Calculations on AlN (wurtzite), Er content 16.7% of cation sites (stress-free, one quasi-random Al40Er8N48 cell, single domain) with r2SCAN+rVV10 (remark: this method missed its lab check) yield a piezoelectric modulus d33 of 9.4 pm/V, a piezoelectric modulus d31 of -4.0 pm/V, a piezoelectric modulus d15 of -3.6 pm/V and a d33,f (clamped film, along c) of 6.13 pm/V.
Calculations on an isolated neutral Zn–Os atom pair (lowest electronic state found) with scalar-relativistic r2SCAN yield a highest occupied molecular orbital energy at a separation of 0.8 Å of -5.07 eV, a highest occupied molecular orbital energy at a separation of 0.9 Å of -5.03 eV, a highest occupied molecular orbital energy at a separation of 1 Å of -5.03 eV, a highest occupied molecular orbital energy at a separation of 1.1 Å of -5.06 eV, a highest occupied molecular orbital energy at a separation of 1.2 Å of -5.10 eV and a highest occupied molecular orbital energy at a separation of 1.3 Å of -4.67 eV.
With r2SCAN on r2SCAN+rVV10 geometries, we obtain for an F atom (in C4HF5; bonded to C; F-C 1.39 Å; one of 3 alike) of reacted hexafluorobutadiene (split into C4HF5 (with H from the slab, on N) and F (with no bond to the surface)) on AlN(0001) with 75% NH2 and 25% NH3 on the top-layer Al sites (coverage 1.00 per nm²) (remark: the slab has an unscreened polarization field; other products may be lower) a Q_Bader of F (ground state) of -0.66 e, a final-state partial charge on F from Bader analysis, including the charge of the core hole of 0.05 e, a Bader electron gain ΔN of the adsorbate in response to core ionization (overestimates the transferred charge) of 0.38 and a max–min spread in initial-state F 1s chemical shifts among like atoms of 0.35 eV.
With harmonic transition-state theory on optB88-vdW//rev-vdW-DF2, we obtain for the reaction CH2C(OH)CHCO* → CH2C(O)CHCO* + H* on Ru(0001) (remark: the same calculation in rev-vdW-DF2 missed its lab check on barriers) a log10 of the forward rate constant in s⁻¹ at 200 °C of 9.1, a log10 of the forward rate constant in s⁻¹ at 300 °C of 9.7, a log10 of the forward rate constant in s⁻¹ at 400 °C of 10.2, a log10(k_rev/s⁻¹) at 300 °C, per site at unit coverages of 4.2 and a log10 of the probability of reaction per surface impingement from the gas at 300 °C of 0.0.
With binary-encounter-Bethe (BEB) theory on Hartree-Fock orbitals with an ωB97M-V threshold, we obtain for gaseous TaCl5(PMe3) (name: pentachloro(trimethylphosphine)tantalum) (remark: not checked against measurements; Hartree-Fock's electronic state may differ from DFT's) a Maxwellian electron-impact ionization rate coefficient at T_e = 2 eV of 4.7e-16 m³/s, a Maxwellian electron-impact ionization rate coefficient at T_e = 3 eV of 4.7e-15 m³/s, a Maxwellian electron-impact ionization rate coefficient at T_e = 5 eV of 3.5e-14 m³/s and a Maxwellian electron-impact ionization rate coefficient at T_e = 10 eV of 2e-13 m³/s.
Calculations on an isolated pair of neutral V and Cd atoms (lowest electronic state found, positive if the Cd end is positive) with scalar-relativistic r2SCAN yield a μ at 2 Å separation of -0.59 D, a μ at 2.2 Å separation of -0.75 D, a μ at 2.4 Å separation of -0.83 D and a μ at 2.6 Å separation of -0.86 D.
Calculations on an O atom (bonded to 4 In at 2.11 to 2.37 Å) in amorphous In-Ga-Zn-O (In:Ga:Zn = 3:1:1) (defect-free, quenched sample 3) with LAK on r2SCAN geometries (remark: such values missed their lab check; a learned potential made the glass) yield a ¹⁷O quadrupolar coupling constant C_Q of 1.06 MHz.
With r2SCAN-D4//ωB97X-D3(BJ), we obtain for the gas-phase abstraction Rh(acac)(cod) + H → Rh(CH3C(O)CHC(CH2)O)(cod) + H2 (acac: acetylacetonate, cod: 1,5-cyclooctadiene) (remark: the same calculation in ωB97M-V missed its lab check on activation energies) a Δ‡H at 298 K (doublet PES, referenced to separated reactants) of -3.6 kJ/mol.
With B3LYP-D4/C-PCM, we obtain for the bond-breaking attack of water aided by F⁻ on the Si–Si bond of the Si model cluster Si(SiH3)(OH)2-SiH3 in aqueous solution (3 further explicit waters, etchant at 1 mol/L, associative path) (remark: this method missed its lab check) a Gibbs free energy at 25 °C of the upper point relative to the lower point (points taken from the ωB97M-V barrier) of 76.0 kJ/mol.
With transition-state theory on rev-vdW-DF2//r2SCAN+rVV10, we obtain for the etch step (*O)Si(OH)3 + HCOOH(g) → *OH + Si(OCHO)(OH)3(g) (HCOOH breaking the last Si-O back bond; once the site has reacted with 2 H2O) on amorphous SiO2 slab terminated with OH at an areal density of 4.1 nm⁻² (at the Si that starts bonded to O at 1.61, O at 1.61, O at 1.63 and O at 1.65 Å, whose 1.63 Å bond breaks, 1.45 nm² cell) (remark: r2SCAN+rVV10 missed its lab check on barriers; a higher saddle may lie on the way; one patch of a glass that a learned potential made; one site of one small amorphous model; the products lie above the transition state; the surface is metastable, as it has a lower form) a log10 of the forward rate per vacant site (s⁻¹) from the gas at a reactant partial pressure of 1 Torr and 250 °C of -8.7, a log10 of the forward rate per vacant site (s⁻¹) from the gas at a reactant partial pressure of 1 Torr and 600 °C of -5.3, a log base 10 of the per-second reaction rate constant of the adsorbed species at 25 °C of -16.7, a log base 10 of the per-second reaction rate constant of the adsorbed species at 250 °C of -4.6 and a log base 10 of the per-second reaction rate constant of the adsorbed species at 600 °C of 1.9.
Calculations on ZrCp(NMe2)3 adsorbed on bare Cu(111) (coverage 0.67 per nm², intact) with r2SCAN+rVV10 yield a shortest N-Cu bond length between adsorbate and surface of 2.18 Å, a largest Zr-N bond length change upon adsorption of 0.092 Å, a largest Zr-C bond length change upon adsorption of 0.048 Å and a largest C-N bond length change upon adsorption of 0.021 Å.
Calculations on a shorted capacitor of tetragonal (P4mm) PbTiO3 (001) between Pt(001) electrodes (17 cation planes thick, ending in PbO, fcc Pt strained to fit the film, single domain, with Ba in place of all the outermost cations at its top interface, polarized away from the top interface) with PBEsol on r2SCAN+rVV10 geometries (remark: not checked against measurements; an interface reacted) yield a Δ(E_CBM − E_F) at the top interface relative to the stoichiometric termination of 0.18 eV.
Calculations on zb-Al0.83Sc0.17N:Lu with Lu on 4.17% of cation sites (stress-free, one quasi-random Al38Sc8Lu2N48 cell) with HSE06 on r2SCAN+rVV10 geometries (remark: this method missed its lab check) yield a calculated energy band gap (counting any defect levels) of 4.06 eV.
Calculations on the intrinsic stacking fault (ISF) on (111) in carborundum in F-43m (under 2% compressive biaxial strain in the plane, repeated every 51 Å) with r2SCAN (remark: not checked against measurements; a shift away from the gap comes only from the repetition; not converged with the faults' spacing) yield a calculated band gap reduction of 0.017 eV, a VBM shift relative to the perfect crystal of 0.052 eV and a conduction band offset relative to the perfect crystal (positive upward) of 0.034 eV.
With CCSD(T)//ωB97X-D3(BJ), we obtain for the gas-phase dissociative electron attachment e⁻ + SnMe(CF3) → Sn(CF3) + CH3⁻ (remark: not checked against measurements) a thermodynamic energy threshold E_thr at 0 K of 2.37 eV.
Calculations on cadmium(II) telluride in F-43m (in tension along [100], other stresses relaxed) with r2SCAN yield a stored elastic energy at 15% elongation of 68.6 meV/atom, a stored elastic energy at 17.5% elongation of 94.9 meV/atom, a stored elastic energy at 20% elongation of 125.6 meV/atom, a stored elastic energy at 22.5% elongation of 160.7 meV/atom, a stored elastic energy at 25% elongation of 200.0 meV/atom and a stored elastic energy at 27.5% elongation of 243.4 meV/atom.
With LAK with a full core hole on r2SCAN geometries, we obtain for an O atom (neighbours Ga at 1.87 Å (which has 4 O), Zn at 1.90 Å (4 O), Zn at 1.95 Å (4 O), Zn at 2.21 Å (4 O)) in amorphous In-Ga-Zn-O (In:Ga:Zn = 1:3:6) (defect-free, quenched sample 3, 1 eV broadening, energy scale calibrated to ZnO's measured peak) (remark: not checked against measurements; a learned potential made the glass) an O K-edge XAS peak cross-section (1st of 3 peaks) of 1.17 Mb, an O K-edge XANES peak height (absolute cross section, 2nd of 3 peaks) of 1.13 Mb and a maximum cross-section of the 3rd of 3 peaks in the O K-edge absorption spectrum of 0.35 Mb.
With r2SCAN-D4//ωB97X-D3(BJ), we obtain for gaseous CHF2CHF2 (name: 1,1,2,2-tetrafluoroethane) (remark: not checked against measurements; the ion is at best metastable) an electron affinity (adiabatic, anion in loosely held pieces) of -0.33 eV and a vertical electron detachment energy of the weakly bound anionic fragment complex of 3.94 eV.
Calculations on a free-standing wurtzite (P6_3mc) GaN(11-20) slab with 10 cation layers (with 1 HF taken up on each face per 29 Å² cell) with r2SCAN+rVV10 (remark: not checked against measurements) yield an interlayer spacing between cation layers 1 and 2 (numbered from the surface, averaged over both faces) of 1.478 Å, an interlayer spacing between cation layers 2 and 3 (numbered from the surface, averaged over both faces) of 1.619 Å, an interlayer spacing between cation layers 3 and 4 (numbered from the surface, averaged over both faces) of 1.583 Å, an interlayer spacing between cation layers 4 and 5 (numbered from the surface, averaged over both faces) of 1.594 Å and an interlayer spacing between cation layers 5 and 6 (numbered from the surface, averaged over both faces) of 1.590 Å.
Calculations on pseudomorphic iron on face-centred cubic cobalt (100) with RPBE (remark: the same calculation in r2SCAN+rVV10 missed its lab check on wetting) yield a formation energy per atom of monolayer 1 relative to the unstrained bulk metal (negative = wetting) of 0.03 eV, a formation energy per atom of monolayer 2 relative to the unstrained bulk metal of 0.05 eV, a formation energy per atom of monolayer 3 relative to the unstrained bulk metal of 0.10 eV, a change in surface free energy from the first ML at 0 K, with the metal chemical potential set to the bulk metal of 0.08 J/m², a −E_ads per atom for the first monolayer, relative to free atoms (positive = bound) of 4.24 eV and a subsurface burial energy of the first monolayer, per atom (negative if burial is favored) of 0.01 eV.
Calculations on the gas-phase reaction RuO4 + SiF(OSiH3)3 → RuO3(OSi(OSiH3)3)F (second reactant: a molecular model of a fluoride; surface modeled: silica) with PW6B95-D3(BJ)//ωB97X-D3(BJ) (remark: not checked against measurements; a species has a lower, rearranged form) yield a reaction enthalpy ΔH_r (298 K) of 141.5 kJ/mol.
Calculations on MoO2Cl2 adsorbed on a full inhibitor layer of butyltrihydroxysilane (bound by Si(nBu)(OH)3 + OH* → SiC4H11O3* + H2O; 3.6 per nm²), less one molecule per cell, on a-Al2O3 slab with 7.2 surface OH per nm² (1.11 nm² cell, gas at 10 Pa) with transition-state theory on r2SCAN+rVV10 (remark: not checked against measurements; one patch of a glass that a learned potential made; the reference layer relaxed to a lower form; the slab has a lower form; with estimated vibrations) yield a common logarithm of the fraction of sites occupied by the intact molecule at equilibrium at 400 °C, disregarding reactions of -7.1.
With HSE06-D3(BJ)//r2SCAN+rVV10, we obtain for a neutral C atom on N's site in clean (10-10) surface of InN (1.61 nm² cell) (remark: r2SCAN+rVV10 missed its lab check) an E_seg(6→surface), negative = favourable of -0.84 eV, a ΔE_seg(L6→L2), negative for favourable segregation of -0.45 eV, a subsurface segregation energy from layer 6 to layer 3, negative if favored of -0.33 eV and an E(layer 4) − E(layer 6) of -0.05 eV.
With HSE06 on r2SCAN geometries, we obtain for an O atom (bonded to 1 In and 2 Ga at 1.83 to 2.12 Å) in amorphous In-Ga oxide (In:Ga = 1:5) (defect-free, quenched sample 1) (remark: such values missed their lab check; a learned potential made the glass) a ¹⁷O quadrupolar coupling constant C_Q of 5.72 MHz.